First-principles data

ωB97M-V//ωB97X-D3(BJ) gives the F⁻ + IrF2Cl⁺ ion-pair channel of gas-phase IrF3Cl under electron impact (remark: not checked against measurements; a ground state's spin is unsure) a reaction threshold energy from thermochemistry at 0 K of 10.54 eV. LAK on r²SCAN geometries predicts that an In atom (bonded to 7 O; to 6 O without the defect; 2.94 Å from the defect) at interstitial H (charge -1; as a hydroxyl; nearest metals Ga at 2.3 Å, In at 2.5 Å, In at 2.7 Å, In at 2.7 Å and In at 2.9 Å) in indium gallium oxide (amorphous, 1 In per 1 Ga) (remark: such values missed their lab check, which had only other elements; a learned potential made the glass; metals trap two of the electrons, and in HSE06 such forms are almost never as stable as charge +1) has a ¹¹⁵In NMR quadrupolar coupling parameter C_Q of 238 MHz. optB88-vdW//rev-vdW-DF2 predicts that the reaction iPr-dad* → CH3CH(CH3)NCHCNCH(CH3)CH3* + H* on Si-terminated NiSi2(111) (iPr-dad: 1,4-diisopropyl-1,4-diazabutadiene) (remark: not checked against measurements) has a reaction energy with each species adsorbed separately of 0.55 eV. ωB97M-V//ωB97X-D3(BJ) gives gaseous SnF2(NH2) (name: amidodifluorotin) (remark: not checked against measurements; a structure keeps a stray imaginary mode) an adiabatic IE of 8.78 eV.